Computed values

* scheelite-type calcium selenate: PBE0 theoretical band gap 6.4 eV